First-principles data

isolated slab with 2 metal-atom layers built from bulk ferroelectric Pca21 HfO2 in the (001) orientation, polar c axis, coverage of 2 H2O per 26 Å² on each face / one-shot HSE06 on r²SCAN+rVV10 orbitals and geometries (remark: the same calculation in r2SCAN+rVV10 missed its lab check; includes the effect of the field from its faces' net charge; it may have no barrier to the lower form; rough, as the bare film leaves this phase; only metastable) / energy change from the bare film (per H2O taken up, negative if favorable) -0.981 eV
isolated slab with 6 metal-atom layers built from bulk ferroelectric Pca21 Hf0.5Zr0.5O2 in the (010) orientation, [001] polar axis, Hf and Zr on alternating atomic planes, HF adsorbed on both surfaces at 1 per 27 Å² each / HSE06 on r²SCAN+rVV10 geometries (remark: not checked against measurements; the bare film is only metastable) / energy change from the bare film (per HF taken up, negative if favorable) -2.230 eV
free-standing (100) slab of nonpolar orthorhombic (Pbcn) ZrO2 with 6 cation layers, indexed with a = 5.0 Å, b = 5.6 Å, c = 5.2 Å, 1 × (O → 2 F) per 29 Å² surface cell on each side / LDA on r²SCAN+rVV10 geometries (remark: not checked against measurements; the Pbcn crystal isn't quite a minimum; the bare film is only metastable) / energy change from the bare film (per O replaced by 2 F, taking up HF and giving off H2O, negative if favorable) -3.072 eV